Crystal	Symmetry	System	Functional	Remark	Result
InScAl4N6	No. 8	on the lattice of InGaAl4N6	DFT (PBEsol)	-	average nearest-neighbor distance ⟨dNN⟩ 1.904 Å; mean distance between the scandium site and the 4 closest atoms 2.037 Å
W3AlC2	No. 194	+2.25% biaxial strain in the (0001) plane, other dimensions held	DFT (LDA)	-	average nearest-neighbor distance ⟨dNN⟩ 2.235 Å; smallest first-neighbour distance of tungsten 2.096 Å; longest W bond length in the first coordination shell 2.190 Å
HfZrNbS6	P3m1	+2.4% shear strain between [1-100] and [11-20]	PBE+D3(BJ)	-	average nearest-neighbor distance ⟨dNN⟩ 2.512 Å; smallest first-neighbour distance of hafnium 2.511 Å; longest Hf bond length in the first coordination shell 2.530 Å
WV2ReS8	No. 187	+3% shear strain between [1-100] and [0001]	PBE+D3(BJ)	-	average nearest-neighbor distance ⟨dNN⟩ 2.367 Å; smallest first-neighbour distance of tungsten 2.404 Å; longest W bond length in the first coordination shell 2.407 Å
BaTi2SnO6	No. 123	on the lattice of PbTi2SnO6	DFT (PBEsol)	-	average nearest-neighbor distance ⟨dNN⟩ 2.108 Å; mean distance between the barium site and the 12 closest atoms 2.783 Å
Hf2Te2P	-	ultrathin sheet, on the lattice of Ti2Te2P	DFT (r2SCAN)	-	average nearest-neighbor distance ⟨dNN⟩ 2.680 Å; thickness between the outermost atoms 6.770 Å; mean distance between the hafnium site and the 6 closest atoms 2.708 Å
MgS2	R-3m	+3% shear strain between [0001] and [1-100]	DFT (PBEsol)	-	average nearest-neighbor distance ⟨dNN⟩ 2.249 Å; smallest first-neighbour distance of magnesium 2.570 Å; longest Mg bond length in the first coordination shell 2.597 Å
ZnSiN2	No. 166	-3% biaxial strain in the (0001) plane, other dimensions held	DFT (PBE)	-	average nearest-neighbor distance ⟨dNN⟩ 1.963 Å; smallest first-neighbour distance of silicon 1.888 Å; longest Si bond length in the first coordination shell 1.888 Å
HgNiCl4	-	ultrathin sheet	DFT (PBEsol)	-	average nearest-neighbor distance ⟨dNN⟩ 2.420 Å; thickness between the outermost atoms 2.802 Å; lattice constant a 3.589 Å; cell parameter along the b axis 6.519 Å; mean distance between the mercury site and the 6 closest atoms 2.663 Å
MnB2	No. 191	+2.25% shear strain between [11-20] and [0001]	DFT (PBE)	not the ground state	average nearest-neighbor distance ⟨dNN⟩ 1.896 Å; smallest first-neighbour distance of boron 1.723 Å; longest B bond length in the first coordination shell 1.723 Å
HfTi3Se5O3	No. 25	on the lattice of HfTa3Se5O3	DFT (PBEsol)	-	average nearest-neighbor distance ⟨dNN⟩ 2.165 Å; average Ti-site bond length (first coordination sphere) 1.890 Å
CdMg4O5	I-4m2	+1.6% biaxial strain in the (001) plane, other dimensions held	DFT (r2SCAN)	-	average nearest-neighbor distance ⟨dNN⟩ 2.019 Å; smallest first-neighbour distance of magnesium 1.991 Å; longest Mg bond length in the first coordination shell 2.005 Å